{"formula": "YAuSi(11-20) surface", "sg": "P63mc, No. 186", "case": "8.5 Å thick film", "xc": "r2SCAN+D3(BJ)-ATM+SOC", "remark": "doubtful", "density of states within about 0.2 eV of the Fermi energy [states/eV per atom]": 0.296}
{"formula": "MgLa2Y(110) surface", "sg": "P4mm, No. 99", "case": "7.8 Å thick film", "xc": "HISS", "density of states within about 0.2 eV of the Fermi energy [states/eV per atom]": 1.134}
{"formula": "CrP4(001) surface", "sg": "C2/c, No. 15", "case": "5.3 Å thick film", "xc": "r2SCAN", "density of states within about 0.2 eV of the Fermi energy [states/eV per atom]": 0.558}
{"formula": "IrGe4", "sg": "Ccce, No. 68", "xc": "vdW-DF3-opt1", "density of states within about 0.2 eV of the Fermi energy [states/eV per atom]": 0.302}
{"formula": "CaMgLa2(110) surface", "sg": "P4/mmm, No. 123", "case": "11.3 Å thick film", "xc": "MVS", "density of states within about 0.2 eV of the Fermi energy [states/eV per atom]": 0.905}
{"formula": "La4Pd2Ag5(100) surface", "sg": "P2/m, No. 10", "case": "14.8 Å thick film", "xc": "r2SCAN+SOC", "density of states within about 0.2 eV of the Fermi energy [states/eV per atom]": 0.773}
{"formula": "AuO", "sg": "C2/c", "case": "(001) surface, 10.2 Å film", "xc": "PBEsol", "density of states within about 0.2 eV of the Fermi energy [states/eV per atom]": 0.754}
{"formula": "Sr2ZnAl3", "sg": "Cm", "case": "(010) surface, 4.7 Å film", "xc": "r2SCAN", "density of states within about 0.2 eV of the Fermi energy [states/eV per atom]": 0.903}
{"formula": "Ag5Ga4", "sg": "I4/mmm, No. 139", "xc": "AM05", "density of states within about 0.2 eV of the Fermi energy [states/eV per atom]": 0.300}
{"formula": "TaTiSi2(11-20) surface", "sg": "R-3m, No. 166", "case": "7.1 Å thick film", "xc": "PBEsol", "density of states within about 0.2 eV of the Fermi energy [states/eV per atom]": 0.773}
{"formula": "Ca3InGa", "case": "(001)-oriented film, ~8 Å slab cut parallel to the {110} planes of the tetragonal parent structure", "xc": "HISS", "density of states within about 0.2 eV of the Fermi energy [states/eV per atom]": 0.622}
{"formula": "Au2GaSb(110) surface", "sg": "I-42d, No. 122", "case": "11.2 Å thick film", "xc": "HSE06", "density of states within about 0.2 eV of the Fermi energy [states/eV per atom]": 0.326}